## Si(001)-(2×1):H with non-rebonded SB steps, reaction SiH2(g) + H* → SiH3* (insertion in a surface bond) at a surface Si atom at a step's edge, 4.73 nm² cell
rev-vdW-DF2//r2SCAN+rVV10 results
remark: not checked against measurements; a structure isn't fully relaxed
adsorption energy before reaction, E(adsorbed) − E(separated): -1.09 eV
ΔE_rxn from the separated reactants to the product: -2.58 eV

## α-cristobalite SiO2(101) at a coverage of 4.9 NH2 nm⁻², reaction N-H* + Si2Cl6 → N-Si(SiCl3)Cl2* + HCl (first ligand exchange; SiCl3 = trichlorosilyl), 1.63 nm² cell
ωB97M-V//r2SCAN+rVV10 results
remark: not checked against measurements; the surface is metastable, as it has a lower form
adsorption energy before reaction, E(adsorbed) − E(separated): -0.97 eV
energy of the separated products relative to the separated reactants: -0.36 eV
best-site reaction energy including product desorption, from separated reactants to separated products (best of the sites found): -0.43 eV
ΔE_rxn from the separated reactants to the adsorbed products, prior to desorption: -0.80 eV
desorption energy of the gas-phase product: 0.44 eV